Simulation summary

RPBE//rev-vdW-DF2 predicts that the reaction Ti(CH3CH(CH3)O)(CH3C(CH3)O)* → Ti(CH3CH(CH3)O)* + CH3C(CH3)O* on Si-terminated C54-TiSi2(111) (remark: this method puts whole depositions too far uphill) has a reaction energy for separately adsorbed reactants and products of 0.18 eV.

RPBE//rev-vdW-DF2 predicts that H–H bond breaking (H2* → 2 H*) on Rh(111) at an acac precoverage of 1.3 per nm² (1.57 nm² cell, acac: acetylacetonate) (remark: not checked against measurements; it may split as it lands) has a reaction energy for separately adsorbed reactants and products of -0.53 eV.

optB88-vdW//r2SCAN+rVV10 gives the reaction N-H* + WCl5 → N-WCl4* + HCl at a full inhibitor layer of acetic acid (bound by AcOH + NH2* → C2H3O2* + NH3; 4.3 per nm²), less one molecule per cell, on a-Si3N4 with 4.3 NH2/nm² and 4.3 NH/nm² (1.16 nm² cell) (remark: not checked against measurements; its edge-sharing tetrahedra may be unusually reactive; one patch of a glass that a learned potential made; the slab has a lower form) a ΔE, separated reactants → separated products of -0.59 eV.

optB88-vdW//rev-vdW-DF2 predicts that Me-amd* + H2O2* → HMe-amd* + OOH* on the Cu(111) surface (HMe-amd: N,N'-dimethylacetamidine, Me-amd: N,N'-dimethylacetamidinate) (remark: not checked against measurements) has a reaction energy for separately adsorbed reactants and products of -0.15 eV.